Q: What does r²SCAN+rVV10 give for bismuth triazide in R-3?
A: The magnetic moment is 0.00 Bohr magnetons per atom.

Task: estimate the HSE06 result for Cs3 Sb1 Se3 in P213.
Answer: calculated Eg (direct) 3.09 eV and calculated Eg^SOC 3.00 eV

Q: What does r2SCAN give for B4 Nb2 Zr1 in Immm?
A: The ρ is 6.96 g/cm³, the decomposition energy ΔEd (compound minus competing phases) is 24 meV/atom, the E_coh per atom is 7.11 eV atom⁻¹ and the density of states at the Fermi energy is 0.15 per eV per atom.

Q: What does r²SCANh give for Ge1 Sn3 Te4 in R3m?
A: The ΔEf is -0.19 eV atom⁻¹.

Task: estimate the r²SCAN+rVV10 result for the (100) face of In7 Rh1 Se20 in P1.
Answer: surface energy 0.25 J/m²

Task: estimate the r2SCAN result for SmNiSi3 in Cmmm (remark: 4f levels left out).
Answer: calculated energy band gap 0.00 eV

Task: estimate the r2SCAN result for Sc2PtSi3 in P21/m.
Answer: ΔEf -0.87 eV atom⁻¹

Task: estimate the r²SCAN+DMFT at 600 K with J = 1 eV and a fixed double counting, paramagnetic result for Ga1 Mn6 V5 in Immm (j: 1.0, double counting: fixed, kelvin: 600).
Answer: paramagnetic DMFT band gap 0.0 eV